Simulation summary

orthorhombic tantalum pentoxide [Cmmm], biaxially strained by -0.5% in the (001) plane by DFT-PBEsol → maximum distance from Ta to its first-shell neighbors 2.184 angstrom, ε⊥ (normal to the (001) plane) 0.055 %